Simulation summary

Formula, Symmetry, Method, Enthalpy of formation [eV atom⁻¹]
NbLi₃S₄, I4̄2m, r2SCAN+rVV10, -1.31
GaPtMg₂, F4̄3m, r2SCAN, -0.53